Simulation summary

tetragonal W<sub>2</sub>MnB<sub>2</sub> (No. 127), neutral O at an interstitial site, 30-atom cell, chemical potentials of the pure elements | GGA-PBEsol (remark: not the ground state; doubtful: the cells may be in different spin or electronic states, so their differences needn't come from the stated change) | ΔE<sub>f</sub> 0.39 eV
AlB2-type VB2 (P6/mmm), (10-11) surface, 3.9 Å film | PBEsol+DMFT | maximum dynamically screened moment of a d shell in the paramagnetic state 0.091 μB | max. instantaneous d moment 1.797 μB | effective mass enhancement 1.180